* AlN:Sc (25 cat%), layered hexagonal structure with the layers fixed flat, clamped to the wurtzite phase's (0001) plane at +2% biaxial strain, one quasi-random Al36Sc12N48 cell: r2SCAN+rVV10 effective coordination of Al atoms 4.0, average first-shell bond length of Al 1.901 Å, effective coordination of Sc atoms 4.6, average first-shell bond length of Sc 2.067 Å, effective coordination of N atoms 4.0, average first-shell bond length of N 1.935 Å